Calculated properties

rhombohedral V$_3$N$_2$ (R$\bar{3}$c)
functional: r2SCAN meta-GGA
mean V on-site force constant: 256 N/m
mean N on-site force constant: 280 N/m

rhombohedral Y$_2$ZnTiO$_6$ (R3)
functional: r2SCAN meta-GGA
mean Y on-site force constant: 226 N/m
mean Zn on-site force constant: 137 N/m
mean Ti on-site force constant: 366 N/m
mean O on-site force constant: 184 N/m